* solid W(C8H10O2)(CO)3 (C8H10O2 has SMILES COc1cccc(OC)c1), hypothetical molecular crystal, packing as in the Cr analogue, space group Pnma, 8 formula units per primitive cell: rev-vdW-DF2 average W-C bond distance 2.257 Å, shortest intermolecular d(O···H) 2.22 Å, shortest intermolecular d(C···H) 2.61 Å, closest approach of carbon atoms in different molecules 3.24 Å, shortest intermolecular d(W···C) 4.19 Å